According to DFT-r2SCAN, the point defect Zr_Mo in alpha-molybdenum diboride (with 5.56% zirconium) has a unit cell dimension a of 3.030 Å, a lattice parameter c of 3.327 Å, a ⟨dNN⟩ (dopant site, 12-fold coordination) of 2.441 Å and a relative change in volume per atom of 0.955 %.
At the MACE-MPA-0 (machine-learned potential) level, the (11-20) surface of rhombohedral KHS (potassium bisulfide) (space group #160) (thickness t = 7.4 Å) shows an E_surf of 0.24 J m⁻².
At the N12 level, tetragonal Sr3MgIn2 (1 1 0) (space group #123) (thickness t = 8.6 Å) shows a DOS near EF (about ±0.2 eV) of 1.046 states/eV per atom.
According to DFT-r2SCAN, tetragonal Mg3WRh4 (space group #139) has a unit cell dimension a of 4.357 Å, a lattice parameter c of 12.40 Å, a D_calc of 9.430 g/cm^3, a mean nearest-neighbour distance of 2.649 Å and a closest atom–atom distance of 2.634 Å.
According to DFT-r2SCAN, tetragonal Nb3W4Mo (1 1 0) (space group #99) (thickness t = 4.5 Å) has a DOS near EF (about ±0.2 eV) of 1.204 states/eV per atom.
According to DFT-PBEsol, the point defect Ti_In in tetragonal InAl2BN4 (space group #111) (on 1 of 8 sublattice sites) (remark: doubtful: the moment doesn't fit the electron count, so bands are partly filled on this k-mesh) has a calculated width of the largest electronic gap close to EF of 2.156 eV and a calculated energy of the lowest unoccupied state relative to the highest occupied state of 0.000 eV.
According to PET-OMat-S (machine-learned potential), Li2AlGaSe4 (space group Pc) has a mean atomic volume of 23.9 Å³/atom.
At the rMS-RPBEl level, the point defect As_S (site 5 of 6) in trigonal WVS3Te (space group #156) (on 1 of 18 sublattice sites) shows a DOS near EF (about ±0.4 eV) of 0.296 states/eV per atom, a spin polarisation in the vicinity of the Fermi level of -15.13 %, a net μ_spin per cell of 2.768 μ_B and a highest spin moment of any atom of 0.895 μ_B.